* Mo3VSeTe7 [P3m1]: r2SCAN+rVV10 largest atomic spin magnetic moment 1.200 μB
* monoclinic Co₂P₂O₇(110) surface [C2/m], film 15.0 angstroms in thickness: LDA+U largest atomic spin magnetic moment 2.656 μB
* tetragonal Cs₂AuMnBr₆(100) surface [I4/mmm], film 15.4 angstroms in thickness: r2SCAN meta-GGA largest atomic spin magnetic moment 4.003 μB
* orthorhombic MgFeAlO₄ [Imma]: PBEsol+SOC largest atomic spin magnetic moment 3.914 μB, magnitude of the largest atomic orbital magnetic moment 0.018 μB